Calculated properties

Compound & Space group & Case & Method & Workfunction [eV] \\
\hline
GaGeO2 & R-3m, no. 166 & (01-12) slab & r²SCAN & 4.48 \\
CaBe2Ge2-type SrPd2Sb2 & - & (101) slab & r2SCAN+rVV10 & 3.32 \\
Y4As3 & R-3m, no. 166 & (01-15) slab & r2SCAN+rVV10 & 3.27 \\
ScCuIn2 & Cmcm, no. 63 & (021) slab & r2SCAN+rVV10 & 3.95 \\
Hf2TcOs & Fm-3m & (110) surface & r²SCAN & 4.40 \\
ZrTi2Ga4 & I4/mmm & (112) surface & r²SCAN & 4.09 \\
CaY2O & R-3m, no. 166 & (11-20) slab & r²SCAN & 2.87 \\
Zr5N2 & C2/c & (001) surface & r²SCAN & 2.83 \\
ScZr2Sb & P42/mmc & (112) surface & PBEsol & 3.49 \\
BiZr2O2 & I4/mmm, no. 139 & (001) slab & r²SCAN & 5.07 \\
Tm13In2 & C2/m, no. 12 & (100) slab & r²SCAN & 3.30 \\
La2MgAl3 & R-3m, no. 166 & (0001) slab & r2SCAN+rVV10 & 2.99 \\
ThFeCo4 & P-6m2 & (11-20) surface & r²SCAN & 3.92 \\
MgNi2P & Pnma, no. 62 & (001) slab, no spin & r²SCAN & 4.29 \\
TiP & P63/mmc & (10-12) surface & r2SCAN+rVV10 & 3.43 \\
Ti2CN & R-3m & (10-14) surface & r2SCAN+rVV10 & 3.47 \\